First-principles data

## H1 Li4 P1 (space group I4_1/a, tetragonal), (001) slab, thickness t = 12.1 Å
DFT (r2SCAN) results
extent of the slab's atomic coordinates along the surface normal: 10.62 Å